crystal	symmetry	theory	bulk resistivity at room temperature [uOhm cm]
MoSi2-type Hf2Cu	I4/mmm	r2SCAN	30.7